We ran DFT-PBE on ordered Sn0.5Ge0.5Se0.25S0.5Te0.25 [Pm, monoclinic] (Pm site ordering, fraction of unlike pairs = 44%) (remark: doubtful: it includes the strain energy of another functional's geometry) and found that its energy per atom referenced to the Pm-ordered phase with 67% unlike pairs is 3.481 meV/atom.